When a (100) slab of IrRh₃ in I4/mmm (slab thickness = 7.6 Å) is calculated with HSE06, the calculated bandgap is 0.00 eV.
We ran r2SCAN on Sn₃Ge₄ in R-3m and found that its N(E) within ~0.4 eV of E_F is 0.045 states/eV per atom.
When RuPd₃Si₄ in Pm is calculated with r2SCAN, the crystallographic density D_x is 7.712 g cm⁻³, the ⟨d_NN⟩ is 2.426 Å, the a-axis lattice constant is 5.653 Å, the b lattice parameter is 3.201 Å, the c is 6.339 Å and the angle β between the conventional lattice vectors a and c is 90.08 °.
When a Fe dopant on a Mo site in Ta₃Mo₂Rh in P4/mmm (1 out of 8) is calculated with MACE-MPA-0 (machine-learned potential), the energy of substitution is 0.38 eV.
When the (11-20) surface of Ru3Rh3Co2 in R-3m (6.6 Å film) is calculated with PBEsol, the N(E) within ~0.2 eV of E_F is 1.457 states/eV per atom, the degree of spin polarisation around E_F is -10.67 % and the maximum spin magnetic moment on a single atom is 1.746 μB.
When a C dopant on a P site in Zr₄CuP in P4/mcc (1 out of 4) is calculated with r2SCAN, the N(E) within ~0.4 eV of E_F is 0.878 states/eV per atom.
When a neutral I monovacancy (site 1 of 3) in Na₄AgI₅ in R-3m (30-atom supercell, referenced to the pure elements) is calculated with PET-OMat-S (machine-learned potential), the energy of formation is 2.85 eV.
When In₂ZrTiF₁₀ in Cm is calculated with LDA (remark: doubtful: it includes the strain energy of another functional's geometry), the InTiF₅–InZrF₅ mixing energy (Imm2 endmembers as reference) is -1.301 meV/atom.
When a (001) slab of Zr₂BN in Cmcm (slab thickness = 6.4 Å) is calculated with PBEsol, the workfunction is 3.38 eV.
When Y2Rh2Zn in Immm is calculated with PET-OMat-S (machine-learned potential), the formation energy per atom is -0.78 eV/atom.
When Cd₅SeS₂Te₂ in Cm is calculated with PBEsol, the formation energy per atom is -0.49 eV/atom.
When an Ir dopant on a Mn site (next to 8 Mn) in trimanganese silicide (Mn₃Si) in Fm-3m (dopant: Ir, 16.7%) is calculated with LDA, the N(E) within ~0.4 eV of E_F is 1.121 states/eV per atom, the degree of spin polarisation around E_F is 3.78 %, the net spin magnetic moment per cell is 5.71 μB and the maximum spin magnetic moment on a single atom is 1.289 μB.
When a Ge dopant on an Al site (14-fold site) in IrCuAl₂ in Cmme (1 out of 24) is calculated with SOGGA11 (remark: doubtful: it includes the strain energy of another functional's geometry), the energy of substitution is 1.72 eV.
We ran SevenNet-0 (machine-learned potential) on Hf₁₀NiPd in C2/m (remark: doubtful: it relaxed to a cell whose proportions differ from the given one's by over 8%) and found that its v_t (polycrystal) is 1.139 km s⁻¹ and its θ_D from elastic constants is 140.3 K.
We ran MACE-MPA-0 (machine-learned potential) on HfZrCoSi2 in C2/m and found that its bulk modulus is 156 GPa.
When Ta₈W in I4/mmm is calculated with PET-OMAD-S (machine-learned potential), the bulk modulus is 183 GPa.